Simulation summary

| Crystal | Space group | Case | Method | Remark | Result |
|---|---|---|---|---|---|
| Ca2TiSnO6 | P4/mmm | - | rSCAN | doubtful: it includes the strain energy of another functional's geometry | formation energy -2.9 eV/atom |
| CdHgSeTe | P3m1 | - | Stillinger-Weber (force field) | - | elastic constant C44 17.77 GPa; Hill-averaged Poisson ratio 0.317; vL (polycrystal) 3.226 km s⁻¹; transverse elastic wave velocity in the polycrystal 1.672 km s⁻¹; Debye temperature from elastic wave velocities 177.5 K |
| In2GaAs3 (indium gallium arsenide) | P3m1 | neutral Ga vacancy defect, 24-atom cell, from the pure elements | PET-MAD-S 1.6 (machine-learned potential) | - | defect formation enthalpy ΔHf 3.7 eV |
| lutetium(III) fluoride | P-3m1 | Zr atom occupying a Lu lattice site, under +1.2% of biaxial strain in the (0001) plane, 1 in 9 | PBE | - | total spin magnetic moment of the cell 1 μ_B; maximum atom-resolved spin moment 0.766 μ_B |
| alpha-cristobalite-like carbon dioxide(100) slab | - | 8.1 Å film | r2SCAN | - | specific surface energy 0.2 J m⁻² |
| Mg5S2Se3TeZn | Pm | - | MACE-MPA-0 (machine-learned potential) | - | transverse elastic wave velocity in the polycrystal 2.328 km s⁻¹; Debye temperature from elastic wave velocities 261.1 K |
| AlBNP | P3m1 | (11-20) surface, 9.5 Å film | PBE | - | specific surface energy 1.2 J m⁻² |
| α-V2O5 | Pmmn | Sn substituting for V, 12.5% Sn | HSE06 | - | calculated E_LUMO − E_HOMO 2.890 eV; total spin magnetic moment of the cell 1 μ_B; maximum atom-resolved spin moment 0.761 μ_B |